Relaxed structures from a DFT study of B on Si's site at the Si core of the Frank partial of vacancy type in SiC (P63mc)

They can include metastable forms and reference structures, such as a clean host or a free molecule. Learned potentials proposed many of the starting structures, and made any amorphous part.

The defect in the perfect supercell (BC384Si383, charge +1), relaxed in r2SCAN:
768
Lattice="15.992 -20.1532 0 15.992 20.1532 0 0 0 12.3107" pbc="T T T"
B 16.011 -20.125 0.018
C 15.993 -18.385 -0.001
Si 17.74 -17.664 0.005
C 17.762 -15.755 0.001
C 15.992 -13.23 -0.001
C 21.322 -13.227 0
Si 19.543 -12.597 -0.001
C 8.884 -10.701 -0.001
C 14.215 -10.702 -0.001
C 19.545 -10.702 -0.001
Si 10.662 -10.078 -0.001
Si 15.992 -10.078 0
Si 21.322 -10.077 0
C 10.66 -8.189 -0.001
C 15.991 -8.189 -0.001
Si 7.105 -7.556 0
Si 12.437 -7.557 -0.001
Si 17.768 -7.557 -0.001
Si 23.1 -7.557 -0.001
C 7.104 -5.662 0
C 12.436 -5.663 -0.001
Si 5.324 -5.036 -0.001
Si 10.658 -5.038 -0.001
C 5.325 -3.148 0.001
C 10.658 -3.15 0
C 15.991 -3.15 -0.001
Si 3.544 -2.511 -0.001
Si 8.88 -2.518 0
Si 14.214 -2.519 -0.001
C 3.546 -0.622 0.003
C 8.879 -0.624 0.002
C 14.214 -0.624 0
Si 5.32 0.002 0.005
Si 10.658 0 0.001
Si 15.992 0 0
C 5.324 1.888 0.002
C 10.658 1.888 0
C 15.992 1.888 -0.001
Si 7.103 2.521 0.002
Si 12.436 2.52 0
Si 17.769 2.519 -0.001
C 7.105 4.414 0.001
C 12.436 4.414 -0.001
Si 5.326 5.039 0
Si 10.659 5.039 -0.001
C 10.66 6.927 0
C 15.992 6.926 -0.001
Si 8.883 7.559 -0.001
C 8.884 9.453 -0.001
C 14.215 9.452 -0.001
C 19.546 9.452 -0.001
Si 10.662 10.078 -0.001
Si 15.992 10.077 0
Si 21.322 10.077 0
C 15.992 11.965 -0.001
C 21.321 11.966 -0.001
Si 12.44 12.599 -0.001
Si 17.769 12.598 0
C 17.768 14.49 -0.001
C 15.993 16.99 -0.001
C 0.825 -0.58 1.434
Si 15.125 -17.665 1.516
C 15.11 -15.756 1.532
Si 13.334 -15.123 1.534
Si 18.651 -15.121 1.535
C 13.33 -13.231 1.537
C 18.656 -13.23 1.538
Si 11.552 -12.598 1.536
Si 16.879 -12.598 1.537
C 11.55 -10.702 1.538
C 16.88 -10.702 1.538
C 22.211 -10.7 1.538
Si 7.996 -10.077 1.538
Si 13.327 -10.078 1.538
Si 18.657 -10.077 1.538
C 7.994 -8.188 1.538
C 13.326 -8.189 1.538
C 18.657 -8.188 1.538
C 23.989 -8.188 1.537
Si 9.771 -7.557 1.538
Si 15.103 -7.558 1.538
Si 20.434 -7.557 1.538
Si 25.766 -7.556 1.537
C 9.77 -5.662 1.538
C 15.102 -5.663 1.538
C 20.435 -5.662 1.537
C 25.767 -5.662 1.536
Si 7.991 -5.038 1.538
Si 13.325 -5.039 1.538
Si 18.657 -5.038 1.537
Si 23.991 -5.038 1.535
C 2.655 -3.14 1.537
C 7.991 -3.149 1.539
C 13.324 -3.15 1.538
C 18.658 -3.15 1.537
C 23.992 -3.15 1.536
C 29.329 -3.142 1.531
Si 6.212 -2.517 1.539
Si 11.547 -2.519 1.538
Si 16.881 -2.519 1.537
Si 22.215 -2.519 1.536
Si 27.553 -2.515 1.53
C 6.212 -0.623 1.54
C 11.547 -0.624 1.54
C 16.881 -0.624 1.538
C 22.217 -0.624 1.536
C 27.567 -0.623 1.527
Si 2.622 0.002 1.524
Si 7.99 0 1.541
Si 13.325 0 1.539
Si 18.659 0 1.538
Si 23.997 0.001 1.536
Si 29.37 0.002 1.514
C 2.66 1.888 1.539
C 7.991 1.888 1.54
C 13.325 1.888 1.539
C 18.659 1.888 1.537
C 23.993 1.889 1.536
C 29.326 1.887 1.534
Si 4.435 2.519 1.54
Si 9.77 2.52 1.54
Si 15.103 2.52 1.538
Si 20.436 2.52 1.537
Si 25.771 2.52 1.536
C 4.44 4.413 1.539
C 9.77 4.414 1.539
C 15.102 4.414 1.538
C 20.435 4.414 1.537
C 25.767 4.414 1.536
Si 7.993 5.039 1.539
Si 13.325 5.039 1.538
Si 18.658 5.038 1.537
Si 23.991 5.038 1.536
C 7.995 6.927 1.539
C 13.326 6.927 1.538
C 18.657 6.926 1.538
C 23.989 6.926 1.537
Si 6.218 7.558 1.538
Si 11.549 7.559 1.538
Si 16.88 7.558 1.538
Si 22.212 7.558 1.537
C 11.55 9.453 1.538
C 16.88 9.452 1.538
C 22.211 9.453 1.538
Si 7.996 10.077 1.538
Si 13.327 10.077 1.538
Si 18.657 10.077 1.539
C 13.327 11.965 1.537
C 18.656 11.965 1.538
Si 15.104 12.598 1.538
Si 20.432 12.599 1.539
C 15.105 14.49 1.537
C 20.429 14.494 1.538
Si 13.332 15.123 1.532
Si 18.649 15.124 1.536
Si 16.862 17.678 1.51
Si 0.008 0.002 3.037
C 15.994 -18.265 3.076
Si 17.768 -17.634 3.079
C 17.77 -15.74 3.079
Si 15.991 -15.122 3.071
C 10.663 -13.227 3.076
C 15.992 -13.231 3.076
C 21.322 -13.226 3.078
Si 14.216 -12.597 3.075
Si 19.544 -12.597 3.076
C 8.884 -10.701 3.076
C 14.215 -10.702 3.076
C 19.545 -10.701 3.077
Si 10.662 -10.077 3.077
Si 15.992 -10.078 3.077
Si 21.322 -10.076 3.077
C 10.66 -8.188 3.077
C 15.991 -8.188 3.077
C 21.323 -8.188 3.076
Si 7.106 -7.556 3.077
Si 12.437 -7.557 3.077
Si 17.768 -7.557 3.077
Si 23.1 -7.556 3.076
C 7.104 -5.661 3.077
C 12.436 -5.662 3.077
C 17.768 -5.662 3.076
C 23.101 -5.662 3.075
Si 5.325 -5.036 3.076
Si 10.658 -5.038 3.077
Si 15.991 -5.038 3.076
Si 21.324 -5.038 3.075
Si 26.658 -5.036 3.073
C 5.324 -3.148 3.077
C 10.658 -3.15 3.078
C 15.991 -3.15 3.077
C 21.325 -3.15 3.075
C 26.66 -3.148 3.072
Si 3.542 -2.514 3.073
Si 8.879 -2.518 3.078
Si 14.214 -2.519 3.077
Si 19.548 -2.519 3.075
Si 24.883 -2.518 3.072
C 3.532 -0.622 3.069
C 8.879 -0.624 3.079
C 14.214 -0.624 3.078
C 19.549 -0.624 3.076
C 24.889 -0.624 3.072
C 30.212 -0.622 3.075
Si 5.315 0.001 3.075
Si 10.657 0 3.079
Si 15.992 0 3.078
Si 21.328 0 3.076
Si 26.673 0.001 3.07
C 5.324 1.889 3.078
C 10.658 1.888 3.078
C 15.992 1.888 3.077
C 21.326 1.888 3.075
C 26.661 1.888 3.072
Si 7.103 2.52 3.079
Si 12.436 2.52 3.078
Si 17.769 2.519 3.077
Si 23.103 2.52 3.075
Si 28.441 2.518 3.073
C 7.105 4.414 3.078
C 12.436 4.414 3.077
C 17.769 4.414 3.076
C 23.101 4.414 3.075
C 28.434 4.412 3.075
Si 5.327 5.039 3.077
Si 10.659 5.039 3.077
Si 15.991 5.038 3.076
Si 21.324 5.038 3.075
Si 26.657 5.037 3.074
C 10.66 6.927 3.077
C 15.992 6.926 3.077
C 21.323 6.926 3.076
Si 8.883 7.559 3.077
Si 14.215 7.558 3.076
Si 19.546 7.558 3.076
Si 24.878 7.558 3.075
C 8.885 9.453 3.077
C 14.215 9.453 3.077
C 19.546 9.452 3.077
Si 10.662 10.078 3.077
Si 15.992 10.077 3.077
Si 21.322 10.077 3.077
C 10.663 11.966 3.076
C 15.992 11.965 3.076
C 21.321 11.966 3.077
Si 12.44 12.599 3.075
Si 17.768 12.598 3.077
C 12.442 14.494 3.073
C 17.768 14.493 3.076
Si 15.993 15.125 3.07
C 15.996 17.014 3.069
Si 14.218 17.642 3.07
Si 15.108 -17.635 4.614
C 15.105 -15.741 4.615
Si 13.329 -15.116 4.613
Si 18.655 -15.114 4.616
C 13.328 -13.227 4.615
C 18.657 -13.226 4.616
Si 11.551 -12.596 4.614
Si 16.879 -12.597 4.614
C 11.55 -10.701 4.615
C 16.88 -10.702 4.615
C 22.211 -10.7 4.616
Si 7.996 -10.077 4.616
Si 13.327 -10.077 4.616
Si 18.657 -10.077 4.616
C 7.995 -8.188 4.615
C 13.326 -8.188 4.615
C 18.657 -8.188 4.615
C 23.989 -8.187 4.615
Si 9.771 -7.557 4.616
Si 15.103 -7.557 4.616
Si 20.434 -7.557 4.615
Si 25.767 -7.556 4.615
C 9.77 -5.662 4.616
C 15.102 -5.662 4.615
C 20.435 -5.662 4.614
C 25.768 -5.661 4.613
Si 7.991 -5.038 4.616
Si 13.324 -5.038 4.615
Si 18.658 -5.038 4.614
Si 23.991 -5.038 4.613
C 2.663 -3.149 4.616
C 7.99 -3.149 4.617
C 13.324 -3.15 4.616
C 18.658 -3.15 4.615
C 23.993 -3.149 4.613
C 29.323 -3.148 4.613
Si 6.211 -2.517 4.616
Si 11.546 -2.519 4.616
Si 16.881 -2.519 4.615
Si 22.215 -2.518 4.613
Si 27.547 -2.517 4.611
C 0.885 -0.622 4.603
C 6.208 -0.623 4.616
C 11.546 -0.624 4.618
C 16.882 -0.624 4.616
C 22.218 -0.624 4.613
C 27.549 -0.624 4.613
Si 2.659 0.001 4.616
Si 7.987 0.001 4.618
Si 13.324 0 4.617
Si 18.66 0 4.616
Si 23.998 0.001 4.613
Si 29.329 0.002 4.613
C 2.664 1.889 4.618
C 7.991 1.889 4.617
C 13.324 1.888 4.616
C 18.659 1.888 4.615
C 23.993 1.888 4.613
C 29.323 1.888 4.613
Si 4.439 2.521 4.619
Si 9.769 2.52 4.617
Si 15.102 2.52 4.616
Si 20.436 2.52 4.615
Si 25.771 2.52 4.613
C 4.441 4.415 4.617
C 9.77 4.414 4.616
C 15.102 4.414 4.615
C 20.435 4.414 4.614
C 25.768 4.414 4.613
Si 7.993 5.039 4.616
Si 13.325 5.039 4.615
Si 18.658 5.038 4.614
Si 23.991 5.038 4.613
C 7.995 6.927 4.616
C 13.326 6.927 4.616
C 18.657 6.926 4.615
C 23.989 6.926 4.615
Si 6.217 7.559 4.616
Si 11.549 7.559 4.615
Si 16.88 7.558 4.615
Si 22.212 7.558 4.614
C 11.55 9.453 4.616
C 16.88 9.453 4.616
C 22.211 9.453 4.615
Si 7.996 10.077 4.616
Si 13.327 10.078 4.616
Si 18.657 10.077 4.616
C 13.328 11.967 4.614
C 18.657 11.966 4.615
Si 15.105 12.6 4.615
Si 20.433 12.597 4.616
C 15.106 14.495 4.613
C 20.432 14.491 4.616
Si 13.33 15.118 4.612
Si 18.655 15.117 4.615
Si 16.878 17.64 4.609
C 15.993 -18.265 6.155
Si 17.769 -17.633 6.158
C 17.769 -15.739 6.156
Si 15.992 -15.116 6.154
C 10.662 -13.227 6.154
C 15.992 -13.227 6.155
C 21.322 -13.226 6.156
Si 14.215 -12.596 6.154
Si 19.544 -12.595 6.155
C 8.884 -10.701 6.154
C 14.215 -10.701 6.154
C 19.545 -10.7 6.155
Si 10.661 -10.077 6.155
Si 15.992 -10.078 6.155
Si 21.322 -10.076 6.155
C 10.66 -8.188 6.154
C 15.992 -8.189 6.154
C 21.323 -8.188 6.154
Si 7.106 -7.557 6.155
Si 12.437 -7.557 6.155
Si 17.769 -7.557 6.155
Si 23.101 -7.556 6.154
C 7.105 -5.662 6.155
C 12.436 -5.662 6.154
C 17.768 -5.662 6.154
C 23.102 -5.661 6.153
Si 5.327 -5.038 6.155
Si 10.658 -5.038 6.154
Si 15.991 -5.038 6.154
Si 21.324 -5.038 6.152
Si 26.657 -5.037 6.152
C 5.326 -3.149 6.156
C 10.657 -3.149 6.155
C 15.991 -3.15 6.154
C 21.326 -3.149 6.153
C 26.658 -3.149 6.152
Si 3.547 -2.517 6.155
Si 8.878 -2.518 6.155
Si 14.214 -2.519 6.154
Si 19.548 -2.519 6.153
Si 24.881 -2.518 6.151
C 3.546 -0.623 6.158
C 8.876 -0.624 6.157
C 14.214 -0.624 6.155
C 19.55 -0.624 6.154
C 24.883 -0.624 6.152
C 30.21 -0.623 6.153
Si 0.002 0.001 6.157
Si 5.322 0.001 6.159
Si 10.656 0 6.157
Si 15.992 0 6.155
Si 21.329 0 6.154
Si 26.662 0.001 6.154
C 5.327 1.889 6.157
C 10.657 1.888 6.156
C 15.992 1.888 6.154
C 21.326 1.888 6.153
C 26.658 1.888 6.152
Si 7.104 2.521 6.157
Si 12.436 2.52 6.156
Si 17.769 2.52 6.154
Si 23.104 2.52 6.153
Si 28.436 2.52 6.154
C 7.105 4.415 6.156
C 12.436 4.414 6.155
C 17.768 4.414 6.154
C 23.102 4.414 6.153
C 28.433 4.414 6.153
Si 5.328 5.039 6.155
Si 10.659 5.039 6.155
Si 15.991 5.038 6.154
Si 21.324 5.038 6.153
Si 26.656 5.038 6.152
C 10.66 6.927 6.155
C 15.992 6.927 6.154
C 21.323 6.927 6.154
Si 8.883 7.559 6.155
Si 14.215 7.559 6.154
Si 19.546 7.558 6.154
Si 24.877 7.558 6.153
C 8.884 9.453 6.155
C 14.215 9.453 6.154
C 19.546 9.453 6.154
Si 10.662 10.078 6.155
Si 15.992 10.078 6.155
Si 21.322 10.077 6.155
C 10.662 11.966 6.154
C 15.992 11.967 6.154
C 21.321 11.965 6.155
Si 12.44 12.598 6.154
Si 17.769 12.598 6.155
C 12.441 14.492 6.153
C 17.769 14.491 6.154
Si 15.993 15.119 6.153
C 15.994 17.007 6.154
Si 14.217 17.637 6.152
Si 15.107 -17.636 7.699
C 15.105 -15.741 7.694
Si 13.329 -15.116 7.692
Si 18.655 -15.115 7.695
C 13.327 -13.227 7.693
C 18.657 -13.227 7.694
Si 11.551 -12.596 7.692
Si 16.879 -12.597 7.694
C 11.55 -10.701 7.693
C 16.88 -10.702 7.694
C 22.211 -10.7 7.694
Si 7.996 -10.077 7.694
Si 13.327 -10.077 7.694
Si 18.657 -10.077 7.694
C 7.994 -8.188 7.694
C 13.326 -8.188 7.693
C 18.657 -8.188 7.693
C 23.989 -8.187 7.693
Si 9.771 -7.557 7.694
Si 15.103 -7.557 7.694
Si 20.434 -7.557 7.693
Si 25.767 -7.556 7.693
C 9.77 -5.662 7.694
C 15.102 -5.662 7.693
C 20.435 -5.662 7.692
C 25.768 -5.661 7.692
Si 7.991 -5.038 7.694
Si 13.324 -5.038 7.693
Si 18.658 -5.038 7.692
Si 23.991 -5.038 7.691
C 2.662 -3.15 7.695
C 7.99 -3.149 7.695
C 13.324 -3.15 7.694
C 18.658 -3.15 7.692
C 23.992 -3.149 7.692
C 29.322 -3.148 7.692
Si 6.21 -2.517 7.695
Si 11.546 -2.519 7.694
Si 16.881 -2.519 7.692
Si 22.215 -2.518 7.691
Si 27.546 -2.517 7.691
C 0.883 -0.622 7.708
C 6.207 -0.623 7.7
C 11.546 -0.624 7.695
C 16.882 -0.624 7.693
C 22.218 -0.624 7.693
C 27.548 -0.624 7.691
Si 2.657 0.001 7.703
Si 7.987 0.001 7.699
Si 13.324 0 7.695
Si 18.66 0 7.693
Si 23.997 0.001 7.694
Si 29.327 0.002 7.697
C 2.663 1.889 7.696
C 7.99 1.888 7.696
C 13.324 1.888 7.694
C 18.659 1.888 7.692
C 23.993 1.888 7.692
C 29.322 1.888 7.691
Si 4.438 2.521 7.697
Si 9.769 2.52 7.696
Si 15.102 2.52 7.694
Si 20.436 2.52 7.693
Si 25.771 2.519 7.694
C 4.441 4.415 7.695
C 9.77 4.414 7.694
C 15.102 4.414 7.693
C 20.435 4.414 7.692
C 25.768 4.414 7.692
Si 7.992 5.039 7.694
Si 13.325 5.039 7.693
Si 18.658 5.038 7.692
Si 23.991 5.038 7.691
C 7.994 6.927 7.694
C 13.326 6.927 7.693
C 18.657 6.926 7.693
C 23.989 6.926 7.692
Si 6.217 7.559 7.694
Si 11.549 7.559 7.693
Si 16.88 7.558 7.693
Si 22.212 7.558 7.692
C 11.55 9.453 7.693
C 16.88 9.453 7.693
C 22.211 9.453 7.693
Si 7.996 10.077 7.694
Si 13.327 10.078 7.694
Si 18.657 10.077 7.694
C 13.328 11.967 7.693
C 18.656 11.966 7.694
Si 15.105 12.6 7.694
Si 20.433 12.597 7.694
C 15.106 14.495 7.694
C 20.432 14.491 7.694
Si 13.329 15.118 7.692
Si 18.654 15.117 7.694
Si 16.877 17.64 7.698
C 15.992 -18.266 9.233
Si 17.766 -17.636 9.238
C 17.769 -15.741 9.233
Si 15.991 -15.123 9.237
C 10.663 -13.227 9.231
C 15.992 -13.231 9.234
C 21.321 -13.227 9.234
Si 14.216 -12.598 9.232
Si 19.543 -12.597 9.233
C 8.884 -10.701 9.232
C 14.215 -10.702 9.232
C 19.545 -10.702 9.233
Si 10.662 -10.077 9.233
Si 15.992 -10.078 9.233
Si 21.322 -10.077 9.233
C 10.66 -8.188 9.232
C 15.991 -8.189 9.232
C 21.323 -8.188 9.232
Si 7.105 -7.556 9.233
Si 12.437 -7.557 9.233
Si 17.768 -7.557 9.232
Si 23.1 -7.556 9.232
C 7.104 -5.661 9.233
C 12.436 -5.662 9.232
C 17.768 -5.662 9.231
C 23.101 -5.662 9.231
Si 5.325 -5.036 9.233
Si 10.658 -5.038 9.232
Si 15.991 -5.038 9.231
Si 21.324 -5.038 9.23
Si 26.658 -5.036 9.231
C 5.323 -3.148 9.235
C 10.658 -3.15 9.233
C 15.991 -3.15 9.232
C 21.325 -3.15 9.231
C 26.659 -3.148 9.232
Si 3.54 -2.514 9.237
Si 8.879 -2.518 9.233
Si 14.214 -2.519 9.232
Si 19.548 -2.519 9.231
Si 24.883 -2.518 9.231
C 3.531 -0.623 9.247
C 8.879 -0.624 9.235
C 14.214 -0.624 9.233
C 19.549 -0.624 9.232
C 24.888 -0.624 9.233
C 30.209 -0.623 9.23
Si 5.314 0.001 9.244
Si 10.657 0 9.235
Si 15.992 0 9.233
Si 21.328 0 9.232
Si 26.671 0.001 9.237
C 5.323 1.888 9.236
C 10.658 1.888 9.234
C 15.992 1.888 9.232
C 21.326 1.888 9.231
C 26.66 1.888 9.231
Si 7.102 2.52 9.236
Si 12.436 2.52 9.233
Si 17.769 2.52 9.232
Si 23.103 2.52 9.232
Si 28.44 2.518 9.236
C 7.104 4.414 9.234
C 12.436 4.414 9.232
C 17.769 4.414 9.231
C 23.101 4.414 9.23
C 28.434 4.412 9.232
Si 5.326 5.039 9.234
Si 10.659 5.039 9.232
Si 15.991 5.038 9.231
Si 21.324 5.038 9.23
Si 26.658 5.037 9.231
C 10.66 6.927 9.233
C 15.992 6.927 9.232
C 21.323 6.926 9.232
Si 8.883 7.559 9.232
Si 14.215 7.559 9.232
Si 19.546 7.558 9.231
Si 24.878 7.558 9.231
C 8.885 9.453 9.232
C 14.215 9.453 9.232
C 19.546 9.452 9.232
Si 10.662 10.078 9.232
Si 15.992 10.077 9.232
Si 21.322 10.077 9.233
C 10.663 11.966 9.232
C 15.992 11.965 9.232
C 21.321 11.966 9.233
Si 12.44 12.599 9.233
Si 17.768 12.599 9.233
C 12.442 14.494 9.233
C 17.768 14.493 9.233
Si 15.993 15.124 9.235
C 15.994 17.012 9.239
Si 14.217 17.641 9.231
Si 0.004 0.002 9.281
Si 15.122 -17.669 10.799
C 15.109 -15.757 10.778
Si 13.334 -15.124 10.771
Si 18.65 -15.122 10.774
C 13.329 -13.232 10.771
C 18.656 -13.231 10.773
Si 11.552 -12.598 10.77
Si 16.879 -12.598 10.771
C 11.55 -10.702 10.771
C 16.88 -10.702 10.771
C 22.211 -10.701 10.771
Si 7.996 -10.077 10.771
Si 13.327 -10.078 10.771
Si 18.657 -10.077 10.772
C 7.994 -8.188 10.771
C 13.326 -8.189 10.771
C 18.657 -8.188 10.771
C 23.989 -8.188 10.77
Si 9.771 -7.557 10.772
Si 15.103 -7.558 10.771
Si 20.434 -7.557 10.771
Si 25.766 -7.556 10.771
C 9.77 -5.662 10.771
C 15.102 -5.662 10.771
C 20.435 -5.662 10.77
C 25.767 -5.662 10.769
Si 7.991 -5.038 10.771
Si 13.325 -5.038 10.771
Si 18.657 -5.038 10.77
Si 23.991 -5.038 10.769
C 2.654 -3.141 10.775
C 7.991 -3.149 10.773
C 13.324 -3.15 10.771
C 18.658 -3.15 10.77
C 23.992 -3.15 10.769
C 29.328 -3.142 10.775
Si 6.211 -2.517 10.772
Si 11.547 -2.519 10.771
Si 16.881 -2.519 10.77
Si 22.215 -2.519 10.769
Si 27.553 -2.515 10.771
C 6.211 -0.624 10.775
C 11.547 -0.624 10.773
C 16.881 -0.624 10.771
C 22.217 -0.624 10.77
C 27.566 -0.623 10.776
Si 2.619 0.002 10.8
Si 7.99 0 10.775
Si 13.325 0 10.772
Si 18.659 0 10.771
Si 23.997 0.001 10.771
Si 29.367 0.001 10.797
C 2.658 1.887 10.775
C 7.991 1.888 10.773
C 13.325 1.888 10.771
C 18.659 1.888 10.77
C 23.992 1.888 10.769
C 29.323 1.887 10.77
Si 4.433 2.519 10.777
Si 9.77 2.52 10.773
Si 15.103 2.52 10.771
Si 20.436 2.52 10.77
Si 25.771 2.519 10.77
C 4.439 4.413 10.773
C 9.77 4.414 10.772
C 15.102 4.414 10.771
C 20.435 4.414 10.77
C 25.767 4.414 10.769
Si 7.992 5.039 10.771
Si 13.325 5.039 10.771
Si 18.658 5.038 10.77
Si 23.991 5.038 10.769
C 7.995 6.927 10.772
C 13.326 6.927 10.771
C 18.657 6.926 10.771
C 23.989 6.926 10.77
Si 6.218 7.558 10.771
Si 11.549 7.559 10.771
Si 16.88 7.558 10.77
Si 22.212 7.558 10.77
C 11.55 9.453 10.771
C 16.88 9.452 10.771
C 22.211 9.453 10.771
Si 7.996 10.077 10.771
Si 13.327 10.078 10.771
Si 18.657 10.077 10.771
C 13.327 11.965 10.771
C 18.656 11.965 10.771
Si 15.104 12.598 10.771
Si 20.432 12.599 10.772
C 15.105 14.49 10.77
C 20.429 14.494 10.772
Si 13.332 15.123 10.772
Si 18.649 15.123 10.772
Si 16.861 17.676 10.792
C 0.825 -0.586 10.87
Si 15.992 -15.121 12.309
C 10.663 -13.228 12.309
Si 14.216 -12.598 12.309
C 21.323 -8.188 12.309
C 17.768 -5.662 12.309
C 23.101 -5.662 12.308
Si 15.991 -5.038 12.309
Si 21.324 -5.038 12.308
Si 26.657 -5.037 12.307
C 26.659 -3.15 12.308
C 21.325 -3.15 12.308
Si 19.548 -2.519 12.309
Si 24.883 -2.518 12.307
C 19.549 -0.624 12.309
C 24.887 -0.624 12.308
C 30.323 -0.589 12.306
Si 21.327 0 12.309
Si 26.671 0.001 12.308
C 21.326 1.888 12.308
C 26.659 1.889 12.307
Si 23.103 2.52 12.309
Si 28.44 2.517 12.309
C 17.769 4.414 12.309
C 23.101 4.414 12.308
C 28.432 4.411 12.309
Si 15.991 5.038 12.309
Si 21.324 5.038 12.308
Si 26.657 5.037 12.307
C 21.323 6.926 12.309
Si 14.215 7.558 12.309
Si 19.546 7.558 12.309
Si 24.878 7.558 12.309
C 10.662 11.966 12.309
C 12.441 14.493 12.308
Si 15.992 15.117 12.308
Si 14.243 17.674 12.304
